HSE06 on r2SCAN geometries gives the nearest metal to an H on metal at an O vacancy holding two H (charge 0) in amorphous 1:1:4 indium-gallium-zinc oxide (remark: such values missed their lab check; a learned potential made the glass; some sites include a lasting rearrangement of the glass) a site-averaged magnitude of the ⁶⁷Zn NMR quadrupolar coupling C_Q (7 such Zn sites) of 14.9 MHz, a ⁶⁷Zn C_Q magnitude (min of 7 Zn sites) of 9.9 MHz, a largest absolute ⁶⁷Zn quadrupole coupling constant C_Q among 7 sites occupied by Zn of 20.4 MHz, a 1σ spread in the magnitude of C_Q(⁶⁷Zn) across 7 Zn sites of 3.7 MHz, a mean absolute ⁷¹Ga quadrupolar coupling constant C_Q over 4 sites where that atom is Ga of 12.1 MHz and a lowest gallium-71 quadrupolar coupling magnitude C_Q across 4 sites where the atom is gallium of 6.6 MHz. HSE06 on r2SCAN geometries gives the metal atom (of those within 4 Å) whose 1s level changes most at an O vacancy (charge +2) in amorphous In-Zn oxide (In:Zn = 2:1) (remark: such values missed their lab check; a learned potential made the glass; some sites include a lasting rearrangement of the glass) a site-averaged magnitude of the ⁶⁷Zn NMR quadrupolar coupling C_Q (11 such Zn sites) of 37.8 MHz, a ⁶⁷Zn C_Q magnitude (min of 11 Zn sites) of 14.1 MHz, a largest absolute ⁶⁷Zn quadrupole coupling constant C_Q among 11 sites occupied by Zn of 60.6 MHz, a 1σ spread in the magnitude of C_Q(⁶⁷Zn) across 11 Zn sites of 16.7 MHz, an average absolute quadrupolar coupling constant C_Q of Zn-67, 5 sites bonded to 3 O of 52.2 MHz and an average absolute quadrupolar coupling constant C_Q of Zn-67, 5 sites bonded to 4 O of 27.7 MHz. r²SCAN gives the nearest metal to an H on metal at interstitial H (charge -1) in amorphous 1:3:2 indium-gallium-zinc oxide (remark: such values missed their lab check; a learned potential made the glass; some sites aren't minima in HSE06; some sites include a lasting rearrangement of the glass; most sites probably have a lower form) a site-averaged magnitude of the ⁶⁷Zn NMR quadrupolar coupling C_Q (14 such Zn sites) of 22.3 MHz, a ⁶⁷Zn C_Q magnitude (min of 14 Zn sites) of 6.1 MHz, a largest absolute ⁶⁷Zn quadrupole coupling constant C_Q among 14 sites occupied by Zn of 36.1 MHz, a 1σ spread in the magnitude of C_Q(⁶⁷Zn) across 14 Zn sites of 8.8 MHz, a mean abs(C_Q) of ⁶⁷Zn over 11 sites coordinated by 3 O and 1 H of 22.8 MHz and a mean abs(C_Q) of ⁶⁷Zn over 3 sites coordinated by 4 O and 1 H of 20.5 MHz.